Calculated properties

vitreous GeSe2, reaction Se-Se + CH3OH → Se-OCH3 + H-Se of one molecule with one Se-Se bond, at one 2.35 Å bond picked as typical, with the attacked Se bonded to 1 Se and 1 Ge, and the leaving Se to 1 Se and 1 Ge at an angle of 97° to the bond, with the molecule beside it, before it reacts | r²SCAN+rVV10 (remark: a learned potential made the glass) | Bader charge on Se at the site of attack -0.22 e | Bader charge q(Se) of the leaving atom -0.22 e | Bader charge on the O atom of the molecule -1.19 e | Bader charge of the transferred hydrogen 0.60 e